Computed values

We ran HSE06 ΔSCF on r2SCAN+rVV10 geometries on a surface Si atom (bonded to Si and 2 Ge, and to N of the adsorbate; 0.4 Å below the adsorbate-free surface's top heavy atom) beside reacted trisilylamine (split into SiH3 (on Ge) and H6NSi2 (on Si)) on pristine Si₀.₅Ge₀.₅(100) with buckled dimers in a p(2×2) arrangement (coverage 0.82 per nm²) (remark: its lab check passed, but had no case like this; one random arrangement of the alloy; other products may be lower) and found that its core-level Si 2p3/2 binding energy (from the vacuum level of the adsorbate-free surface, calibrated to one measured line) is 104.84 eV and its core-level Si 2p3/2 binding-energy shift (relative to the substrate's own line) is 0.62 eV.
When a Si atom (bonded to 2 H and 2 N) of intact adsorbed SiH2(NEt2)2 on dried amorphous SiO2, with strained, exposed Si and 1.4 free OH per nm² (coverage 0.69 per nm²) is calculated with r2SCAN ΔSCF on r2SCAN+rVV10 geometries (remark: its lab check passed, but had no case like this; one small patch, and a learned potential made the glass; the surface is metastable, as it has a lower form; at best metastable, as a reacted form is lower), the core-level Si 2p3/2 binding energy (from the vacuum level of the adsorbate-free surface, calibrated to one measured line) is 107.48 eV, the core-level Si 2p3/2 binding-energy shift (relative to the substrate's own line) is -1.33 eV, the initial-state part of the Si 2p3/2 shift (relative to the substrate's own line) is -0.76 eV and the final-state (screening) part of the Si 2p3/2 shift (relative to the substrate's own line) is -0.57 eV.
We ran r2SCAN ΔSCF on r2SCAN+rVV10 geometries on a Si atom (in SiH2; bonded to 2 H, and to 2 Al of the surface) of the adsorbed product of the step SiH3* → SiH2* + H* (earlier: SiH4 dissociates at its bond to H) on bare Al(111) (coverage 0.91 per nm²) (remark: its lab check passed, but had no case like this; the product may have lower forms) and found that its core-level Si 2p3/2 binding energy (from the Fermi level, calibrated to one measured line) is 98.80 eV.
We ran HSE06 ΔSCF on r2SCAN+rVV10 geometries on a Si atom (bonded to 4 F) of intact adsorbed SiF4 on fluorinated (-111) face of monoclinic-phase HfO₂ carrying 18.3 fluorine atoms per square nanometer (coverage 0.76 per nm²) (remark: its lab check passed, but had no case like this; the surface is metastable, as it has a lower form) and found that its core-level Si 2p3/2 binding energy (from the vacuum level of the adsorbate-free surface, calibrated to one measured line) is 111.72 eV.
When a surface Si atom (bonded to 3 N, and to Cl of the adsorbate; 0.3 Å below the adsorbate-free surface's top heavy atom; one of 2 alike) beside intact adsorbed SiHCl3 on pristine (0001) facet of β-phase Si₃N₄ (coverage 0.67 per nm²) is calculated with HSE06 ΔSCF on r2SCAN+rVV10 geometries (remark: its lab check passed, but had no case like this; the surface is metastable, as it has a lower form; at best metastable, as a reacted form is lower), the core-level Si 2p3/2 binding energy (from the vacuum level of the adsorbate-free surface, calibrated to one measured line) is 107.13 eV and the core-level Si 2p3/2 binding-energy shift (relative to the substrate's own line) is 0.31 eV.
We ran HSE06 ΔSCF on r2SCAN+rVV10 geometries on a surface Si atom (bonded to 3 Si, and to C of the adsorbate; 1.1 Å below the adsorbate-free surface's top heavy atom) beside intact adsorbed acetic acid on bare Si(111), with adatoms and rest atoms (2×2) (coverage 0.65 per nm²) (remark: the real surface's full reconstruction is left out; at best metastable, as a reacted form is lower; a bond of the surface opens) and found that its core-level Si 2p3/2 binding energy (from the vacuum level of the adsorbate-free surface, calibrated to one measured line) is 104.35 eV and its core-level Si 2p3/2 binding-energy shift (relative to the substrate's own line) is 0.25 eV.
We ran PBEsol ΔSCF on r2SCAN+rVV10 geometries on a surface Si atom (bonded to Si and 4 Ti, and to Sn of the adsorbate; level with the adsorbate-free surface's top heavy atom; one of 2 alike) beside reacted SnCl4 (split into Cl2Sn (on Si and Ti) and 2 × Cl (on Ti)) on bare C54-phase TiSi₂(001) (coverage 0.64 per nm²) (remark: its lab check passed, but had no case like this; the thin slab distorts; the surface is metastable, as it has a lower form; other products may be lower) and found that its core-level Si 2p3/2 binding energy (from the Fermi level, calibrated to one measured line) is 99.41 eV and its core-level Si 2p3/2 binding-energy shift (relative to the substrate's own line) is 0.25 eV.
When a Si atom (bonded to 4 H, and to O of the surface) of intact adsorbed SiH4 on bare monoclinic ZrO2(-111) (coverage 0.75 per nm²) is calculated with HSE06 ΔSCF on r2SCAN+rVV10 geometries (remark: its lab check passed, but had no case like this; at best metastable, as a reacted form is lower), the core-level Si 2p3/2 binding energy (from the vacuum level of the adsorbate-free surface, calibrated to one measured line) is 105.64 eV.
We ran PBEsol ΔSCF on r2SCAN+rVV10 geometries on a Si atom (in C3H9Si; bonded to 3 C, and to O of the surface) of reacted SiHMe3 (split into C3H9Si (on O) and OH (with O from the slab, with no bond to the surface)) on Cu₂O(111) (clean surface) (coverage 0.81 per nm²) (remark: its lab check passed, but had no case like this; another termination may be more stable; the surface is metastable, as it has a lower form; includes a rearrangement of the slab; other products may be lower) and found that its core-level Si 2p3/2 binding energy (from the vacuum level of the adsorbate-free surface, calibrated to one measured line) is 106.43 eV.
When a Si atom (bonded to 2 O and 2 C) of intact adsorbed SiMe2(OMe)2 on Cu(111) (clean surface) (coverage 1.14 per nm²) is calculated with RPBE ΔSCF on r2SCAN+rVV10 geometries (remark: its lab check passed, but had no case like this; the hole is probably overscreened in this small cell), the core-level Si 2p3/2 binding energy (from the Fermi level, calibrated to one measured line) is 102.25 eV.
When a surface Si atom (bonded to 6 Ni and Si, and to Hf of the adsorbate; 1.4 Å below the adsorbate-free surface's top heavy atom) beside intact adsorbed HfI4 on bare NiSi (010) substrate (Pnma axes, b < a, c) (coverage 0.89 per nm²) is calculated with PBEsol ΔSCF on r2SCAN+rVV10 geometries (remark: its lab check passed, but had no case like this; the thin slab distorts; the surface is metastable, as it has a lower form; partly dissociated, with a bond stretched by over 18%; at best metastable, as a reacted form is lower), the core-level Si 2p3/2 binding energy (from the Fermi level, calibrated to one measured line) is 99.76 eV and the core-level Si 2p3/2 binding-energy shift (relative to the substrate's own line) is -0.01 eV.
We ran PBEsol ΔSCF on r2SCAN+rVV10 geometries on a Si atom (in C6H16NSi; bonded to 2 H and N, and to N of the surface) of reacted SiH3(NiPr2) (split into C6H16NSi (on Ga and N) and H (on Ga)) on GaN(10-10) (clean surface) (coverage 1.01 per nm²) (remark: its lab check passed, but had no case like this; other products may be lower) and found that its core-level Si 2p3/2 binding energy (from the vacuum level of the adsorbate-free surface, calibrated to one measured line) is 106.25 eV.
We ran PBEsol ΔSCF on r2SCAN+rVV10 geometries on a surface Si atom (bonded to 3 C, and to O of the adsorbate; level with the adsorbate-free surface's top heavy atom; one of 2 alike) beside reacted acetic acid (split into C2H3O2 (on C and Si) and H (on C)) on bare 4H-SiC(11-20) (coverage 0.93 per nm²) (remark: other products may be lower) and found that its core-level Si 2p3/2 binding energy (from the vacuum level of the adsorbate-free surface, calibrated to one measured line) is 105.56 eV and its core-level Si 2p3/2 binding-energy shift (relative to the substrate's own line) is -0.01 eV.
We ran r2SCAN ΔSCF on r2SCAN+rVV10 geometries on a Si atom (in Cl4Si2; bonded to 2 Cl and Si, and to O of the surface; Si-Cl 2.04 Å, Si-Si 2.36 Å, Si-surface O 1.60 Å) of reacted Si2Cl6 (split into Cl4Si2 (on O) and 2 × Cl (on Ga)) on bare β-Ga2O3(010) (coverage 0.73 per nm²) (remark: its lab check passed, but had no case like this; the surface is metastable, as it has a lower form; other products may be lower) and found that its core-level Si 2p3/2 binding energy (from the vacuum level of the adsorbate-free surface, calibrated to one measured line) is 107.47 eV.